DFT results

Formula & Space group & System & Functional & Remark & Result \\
\hline
Se8S & P1 & temperature: 300 & Boltzmann equation in r2SCAN+rVV10 & relaxed again to a volume 8% smaller than its try's & lattice thermal conductivity (κ_xx + κ_yy + κ_zz)/3 at 300 K (r2SCAN, BTE) 1.36 W/m·K; smallest principal value of the lattice thermal conductivity tensor at 300 K from the Boltzmann transport equation with r²SCAN 0.62 W/m·K; κ_L anisotropy (max/min) at 300 K from the r²SCAN phonon BTE 4.44; mean phonon Γ/ω at 300 K (r2SCAN BTE) 3.19 %; fraction of the phonon thermal conductivity carried by interband tunneling at 300 K (r2SCAN BTE) 11.30 % \\
cubic RhNdTe & F-43m, #216 & temperature: 300 & Boltzmann equation in r2SCAN+rVV10 & - & lattice thermal conductivity (κ_xx + κ_yy + κ_zz)/3 at 300 K (r2SCAN, BTE) 3.80 W/m·K; smallest principal value of the lattice thermal conductivity tensor at 300 K from the Boltzmann transport equation with r²SCAN 3.80 W/m·K; κ_L anisotropy (max/min) at 300 K from the r²SCAN phonon BTE 1.00; mean relative phonon linewidth at 300 K (dispersion-corrected r2SCAN) 1.4 %; fraction of the phonon thermal conductivity carried by interband tunneling at 300 K (r2SCAN BTE) 2.14 % \\
tetragonal PdBe3Te4 & P-4m2, #115 & temperature: 300 & Boltzmann equation in r2SCAN+rVV10 & - & lattice thermal conductivity (κ_xx + κ_yy + κ_zz)/3 at 300 K (r2SCAN, BTE) 20.13 W/m·K; lowest directional κ_L at 300 K (r2SCAN+vdW) 6.31 W/m·K; κ_lat anisotropy (most conductive over least conductive direction) at T = 300 K in r2SCAN with a dispersion correction 4.3; mean relative phonon linewidth at 300 K (dispersion-corrected r2SCAN) 0.3 %; fraction of the phonon thermal conductivity carried by interband tunneling at 300 K (r2SCAN BTE) 0.57 % \\
Cs2Cd2InAlTe6 & C2/c & temperature: 300 & Boltzmann equation in r2SCAN & - & lattice thermal conductivity (κ_xx + κ_yy + κ_zz)/3 at 300 K (r2SCAN, BTE) 0.27 W/m·K; smallest principal value of the lattice thermal conductivity tensor at 300 K from the Boltzmann transport equation with r²SCAN 0.18 W/m·K; κ_L anisotropy (max/min) at 300 K from the r²SCAN phonon BTE 1.78; mean phonon Γ/ω at 300 K (r2SCAN BTE) 5.86 %; fraction of the phonon thermal conductivity carried by interband tunneling at 300 K (r2SCAN BTE) 44.49 % \\